First-principles data

| Formula | Symmetry | System | Method | Remark | Formation energy [eV] |
|---|---|---|---|---|---|
| ordered W0.5Mo0.5Si2 | Cmme | neutral Si-site vacancy (V_Si) (next to 1 Mo, 5 Si and 4 W), vs. pure elements, 36 atoms/cell | r²SCAN | doubtful: it includes the strain energy of another functional's geometry | 2.97 |
| zirconium molybdenum platinum silicide ZrMoPt4Si6 | Pm | neutral Pt-site vacancy (V_Pt) (site 1 of 4), vs. pure elements, 24 atoms/cell | DFT-LDA | doubtful: it includes the strain energy of another functional's geometry | 3.15 |
| GeSb2Se2Te2 | R3m | neutral Te-site vacancy (V_Te) (6-fold site), vs. pure elements, 28 atoms/cell | rVV10 | - | 1.53 |
| Li2PdAl intermetallic | F-43m | neutral Pd-site vacancy (V_Pd), vs. pure elements, 32 atoms/cell | PET-MAD-S 1.6 (machine-learned potential) | - | 2.36 |
| Ti5SiN8 | I-4 | neutral N interstitial, 28-atom cell, from the pure elements | SevenNet-l3i5 (machine-learned potential) | - | 1.97 |
| chromium niobium sulfide CrNb3S6 | P6_322 | neutral Cr-site vacancy (V_Cr), vs. pure elements, 40 atoms/cell | GGA-PBEsol | - | 1.44 |
| SrSi2 | Pnma | neutral Si vacancy (site 2 of 3), 24-atom cell, Si-rich | GGA-PBE | doubtful: it includes the strain energy of another functional's geometry | 1.07 |
| rutile iridium oxide | - | neutral H at an interstitial site (H_i), in-plane strain: +0.75% biaxial, plane: (001), cell size: 24 atoms, μ_O at the O-rich limit | GGA-PBEsol | - | 0.05 |
| Al3InPAs3 | Amm2 | neutral P-on-Al antisite (next to 4 As), 32-atom cell, from the pure elements | GGA-PBE | doubtful: it includes the strain energy of another functional's geometry | 2.62 |
| ordered Sn0.375Si0.125Ge0.5 | Cm | neutral Sn-site vacancy (V_Sn) (site 3 of 3), vs. pure elements, 32 atoms/cell | PET-OMat-S (machine-learned potential) | - | 1.64 |
| zinc sulfide (ZnS) | I-4m2 | neutral Li at an interstitial site (Li_i), in-plane strain: -1.5% biaxial, plane: (001), cell size: 32 atoms, μ_Zn at the Zn-rich limit | GGA-PBE | - | 1.01 |
| lithium indium tin oxide LiInSnO4 | Pmc2_1 | neutral In-site vacancy (V_In), vs. pure elements, 28 atoms/cell | LAK | doubtful: it includes the strain energy of another functional's geometry | 9.78 |
| lithium calcium antimonide LiCaSb | P4/nmm | neutral Li-site vacancy (V_Li), +1% biaxial strain in the (001) plane of the ordered structure, 24-atom supercell, referenced to the pure elements | GGA-PBEsol | - | 1.57 |
| Al2B3N5 | C2 | neutral N-site vacancy (V_N) (site 2 of 3), vs. pure elements, 30 atoms/cell | GGA-PBE | doubtful: it includes the strain energy of another functional's geometry | 5.02 |
| chromium silicon telluride (CrSiTe3) | R-3 | neutral C at an interstitial site (C_i), vs. pure elements, 30 atoms/cell | DFT-LDA | doubtful: it includes the strain energy of another functional's geometry | 2.79 |
| Si4C3Ge | P-4m2 | neutral Ge vacancy, 32-atom cell, from the pure elements | PW91 | doubtful: it includes the strain energy of another functional's geometry | -2.55 |
| CsRbH2 | R-3m | neutral Rb-on-Cs antisite, 28-atom cell, from the pure elements | GGA-PBE | - | 0.01 |
| titanium molybdenum nitride TiMo3N4 | P-6m2 | neutral N-site vacancy (V_N) (next to 3 Mo and 3 Ti), vs. pure elements, 32 atoms/cell | PW91 | doubtful: it includes the strain energy of another functional's geometry | 2.76 |
| chromium(III) selenide (Cr2Se3) | R-3 | neutral Cr-site vacancy (V_Cr) (site 3 of 3), Se-rich environment, 30 atoms per supercell | PET-OMat-S (machine-learned potential) | - | 0.70 |
| wurtzite cadmium oxide | - | neutral Xe at an interstitial site (Xe_i), O-rich environment, 36 atoms per supercell | GGA-PBEsol | - | 3.82 |
| TaNb5AsP5 | Cm | neutral P-site vacancy (V_P) (site 1 of 5), vs. pure elements, 36 atoms/cell | GGA-PBE | doubtful: it includes the strain energy of another functional's geometry | 3.95 |
| YScSiO5 | C2 | neutral O-site vacancy (V_O) (site 9 of 10), vs. pure elements, 32 atoms/cell | r²SCAN | - | 6.16 |
| tantalum tungsten nitride TaW7N8 | Pm | neutral W-site vacancy (V_W) (site 1 of 7), vs. pure elements, 32 atoms/cell | AM05 | doubtful: it includes the strain energy of another functional's geometry | -1.79 |
| Si5P6O25 | R-3 | neutral Si-site vacancy (V_Si) (site 3 of 3), vs. pure elements, 36 atoms/cell | PW91 | doubtful: it includes the strain energy of another functional's geometry | 14.77 |